Simulation summary

| crystal | symmetry | functional | remark | ΔEf [eV per atom] |
|---|---|---|---|---|
| Ta2Se5 | No. 12 | MS-PBEl | - | -0.36 |
| La2Pt2SbAs | No. 12 | vdW-DF-cx | - | -1.18 |
| BaO4Br2 | Ccce | r2SCAN+D3(BJ) | - | -0.95 |
| Nb3TiC2Sn2 | No. 156 | r²SCAN | - | -0.60 |
| CsIn2NbTe4 | I-42m | GGA-PBEsol | - | -0.37 |
| Ti2MoPd | No. 123 | r²SCAN | - | -0.44 |
| RuPb4P4 | No. 1 | SOGGA11 | - | 0.02 |
| ScIrCoAl | F-43m | GGA-PBEsol | - | -0.76 |
| VCrNi10 | No. 12 | r²SCAN | doubtful | -0.05 |
| Ba2RhCu2 | No. 166 | r²SCAN | - | -0.10 |
| LaCuAgGe2 | I-4m2 | r²SCAN | - | -0.52 |
| Fe7Co | No. 166 | rSCAN | doubtful: it includes the strain energy of another functional's geometry | -0.06 |